optB88-vdW//rev-vdW-DF2 predicts that CH3CH/Ru(10-11) (remark: the same calculation in rev-vdW-DF2 missed its lab check; some starts fell apart, so it may be short-lived) has a formation energy referenced to gas-phase CH4 and H2 of 0.79 eV.
DD-PBE0 gives Cl on O's site in amorphous In-Ga-Zn oxide (In:Ga:Zn = 5:1:3) (at an O site originally bonded to Ga at 1.88 Å, In at 2.16 Å, In at 2.18 Å, In at 2.23 Å, Fermi level at the conduction band minimum, against ½Cl2 and ½O2) (remark: a learned potential made the glass; not checked against measurements; one site in one model) a formation energy in charge state +1 of 2.99 eV and a formation energy in charge state -1 of 4.20 eV.
HSE06 (relaxed in HSE06) gives interstitial O in loosely packed, low-density amorphous InGaZnO4 (4.75 g/cm³) (at a site where it rests at charge 0 as a peroxide ion, with O bonded to Ga at 1.89 Å, In at 2.15 Å, and O bonded to Zn at 2.05 Å, In at 2.22 Å, Fermi level at the conduction band minimum, against ½O2) (remark: a learned potential made the glass; not checked against measurements, and a related check on crystals missed; one site in one model; includes a lasting rearrangement of the glass; a lower form of another sort isn't counted) a formation energy in charge state -1 of 0.25 eV.
rev-vdW-DF2 predicts that WHCp adsorbed on W(110) (remark: this method missed its lab check) has a formation energy w.r.t. W(s) + CH4(g) + H2(g) of 3.92 eV.
r²SCAN predicts that F interstitial in amorphous In-Ga-Zn-O (In:Ga:Zn = 2:2:1) (at a site where it rests at charge -1 as a fluoride ion, with F bonded to In at 2.12 Å, In at 2.18 Å, In at 2.60 Å, Fermi level at the conduction band minimum, against ½F2) (remark: a learned potential made the glass; not checked against measurements; one site in one model) has a formation energy in charge state -1 of -3.10 eV.
r²SCAN+rVV10//rev-vdW-DF2 gives the SiI3 adsorbate on the Co/Si-terminated CoSi(100) facet (remark: the same calculation in rev-vdW-DF2 missed its lab check; some starts fell apart, so it may be short-lived; the slab's lower magnetic state isn't used) a formation energy E_f with respect to gaseous HI, SiH4 and H2 of -4.84 eV.
rev-vdW-DF2 gives SiI3 adspecies on the Si termination of NiSi2(111) (remark: this method missed its lab check; some starts fell apart, so it may be short-lived) a formation energy E_f with respect to gaseous HI, SiH4 and H2 of -3.40 eV.
HSE06 (relaxed in HSE06) predicts that Cl_O in amorphous In-Ga-Zn-O (In:Ga:Zn = 2:3:1) (at an O site originally bonded to Ga at 1.84 Å, Ga at 1.85 Å, In at 2.16 Å, Fermi level at the conduction band minimum, against ½Cl2 and ½O2) (remark: a learned potential made the glass; not checked against measurements; one site in one model) has a formation energy in charge state +1 of 2.33 eV.
r²SCAN+rVV10//rev-vdW-DF2 predicts that cyclo[CCCH2CHCCCHCH2]* on Rh(211) (remark: the same calculation in rev-vdW-DF2 missed its lab check; the slab's lower magnetic state isn't used) has a formation energy referenced to gas-phase CH4 and H2 of 8.39 eV.
GGA-PBEsol gives the Al adatom on fcc Al(210) (in a larger cell of 180 sites, ideal cut) (remark: not checked against measurements; this ideal face wouldn't be stable in equilibrium) a formation energy with respect to the bulk of 0.00 eV.
rev-vdW-DF2 predicts that the HfCl adsorbate on the Hf/N-terminated HfN(100) facet (remark: this method missed its lab check) has a formation energy w.r.t. Hf(s) + HCl(g) + H2(g) of -0.78 eV.
r²SCAN+rVV10//rev-vdW-DF2 gives SiH3SiH2SiH2* on tetragonal MoSi2(110) (Mo/Si termination) (remark: the same calculation in rev-vdW-DF2 missed its lab check; a bond is so stretched that an adsorbate may be little more than its pieces) a formation energy referenced to gas-phase SiH4 and H2 of -3.16 eV.
rev-vdW-DF2 predicts that BOC(CF3)(CHC(CF3)(O)) on the (111) surface of copper (remark: this method missed its lab check) has a formation energy referenced to gas-phase BH3, H2O, CH4, HF and H2 of 8.54 eV.
rev-vdW-DF2 gives PF2 adsorbate on PtSi(011) with Si termination, indexed with axes b < a < c (remark: this method missed its lab check) a formation energy E_f with respect to gaseous HF, PH3 and H2 of -1.34 eV.
rev-vdW-DF2 predicts that CH2C(CH)C(CH2)CH2 adsorbed on Ru/Si-terminated CsCl-type RuSi(110) (remark: this method missed its lab check) has a formation energy referenced to gas-phase CH4 and H2 of 6.52 eV.
RPBE//rev-vdW-DF2 predicts that cyclo[CCCHCHCH] adsorbed on Si-terminated ZrSi2(021) (axes c < a < b) (remark: the same calculation in rev-vdW-DF2 missed its lab check) has a formation energy referenced to gas-phase CH4 and H2 of 6.75 eV.